crystal & system & method & remark & Rh 3d5/2 XPS peak position on a Fermi-referenced binding-energy scale calibrated with one measured line [eV] & Rh 3d5/2 chemical shift referenced to the substrate's own Rh 3d5/2 line [eV] & initial-state Rh 3d5/2 chemical shift referenced to the substrate signal [eV] & final-state component of the Rh 3d5/2 CLS (referenced to the substrate line) [eV] \\
\hline
bare Rh(111) & surface Rh atom (bonded to H and 9 Rh, and to C of the adsorbate; 0.1 Å above the adsorbate-free surface's top heavy atom) beside reacted ZnEt2 (split into C2H5Zn (on Rh) and C2H5 (on Rh)), coverage 1.01 per nm² & r2SCAN ΔSCF on r2SCAN+rVV10 geometries & its lab check passed, but had no case like this; other products may be lower & 307.01 & -0.21 & -0.30 & 0.09 \\